According to hybrid DFT (HSE06), Ag on Mg's site in MgO [Fm-3m] (charge +1, spin 1, about Oh symmetry, nucleus: Mg with 6 O at 2.08 to 2.13 Å, 3.01 Å from the atom with the most spin, mean of 12 alike) (remark: the sign means little, as η is near 1) has a ²⁵Mg quadrupolar coupling constant CQ of -1.41 MHz and a ηQ of 0.94.

At the DFT (r2SCAN) level, a freestanding 1.3-nm-thick (0001)-oriented thin film of tantalum nitride [P-6m2] (9 atomic planes, Ta termination on each side, ordered Cl adsorption on the top surface at 6.7 atoms nm⁻²) (remark: a slightly lower magnetic state may exist) shows an electronic density of states D(EF) per atom of the conducting material of 0.215 states/(eV atom).

According to r2SCAN+rVV10, a C atom (in C2H5; bonded to 3 H and C) of reacted AlEt3 (split into C4H10Al (on Ge) and C2H5 (on Ge)) on bare Ge(100) in the p(2×2) buckled-dimer reconstruction (adsorbate coverage of 0.78 per nm²) (remark: other products may be lower) has an internuclear distance of the carbon-hydrogen bond of 1.09 Å, a C–C bond length of 1.52 Å and a height z (z = 0 at the top heavy atom of the adsorbate-free surface) of 1.6 Å.

At the harmonic transition-state theory on RPBE//rev-vdW-DF2 level, cleavage of H2O2* to 2 OH* on Mo(110) at 2.3 EtCp nm⁻² precoverage (1.75 nm² surface supercell) (remark: any barrier to entering the layer is left out; no saddle, as the path falls straight to the products) shows a log10(sr) at 300 °C, with sr the reactive sticking coefficient without blocking by the layer of -7.1.